Simulation summary

| formula | symmetry | case | theory | remark | formation energy [eV] |
|---|---|---|---|---|---|
| Ge4 S1 Se2 Te1 | #160 | neutral germanium-site vacancy (site 4 of 4), 32-atom supercell, elemental reference states | PET-OMAD-S (machine-learned potential) | - | 0.19 |
| MoSSe | Pnma | neutral S vacancy, 24-atom cell, from the pure elements | r2SCAN+D3(BJ)-ATM | doubtful: it includes the strain energy of another functional's geometry | 3.51 |
| hexagonal ReB2 | #194 | neutral oxygen interstitial, in the rhenium-rich limit, using a cell of 54 atoms | MS2 | doubtful: it includes the strain energy of another functional's geometry | 2.82 |
| Ba2Mg | I4/mcm | neutral Ba vacancy, 24-atom cell, Ba-rich | PET-MAD-S 1.6 (machine-learned potential) | - | 1.10 |
| I1 Sb1 Te2 | #51 | neutral antimony-site vacancy, 32-atom supercell, elemental reference states | PET-OMat-S (machine-learned potential) | - | 0.85 |
| ordered Mg0.25Zn0.75O | #6 | neutral zinc-site vacancy (site 1 of 3), 32-atom supercell, elemental reference states | PBE | - | 5.49 |
| barium strontium titanium oxide (BaSrTi2O6) | #160 | neutral native barium interstitial, 30-atom supercell, elemental reference states | RPBE | doubtful: it includes the strain energy of another functional's geometry | 7.17 |
| rock-salt LaSb | Fm-3m | neutral Sb interstitial, 32-atom cell, La-rich | PBE | - | 5.20 |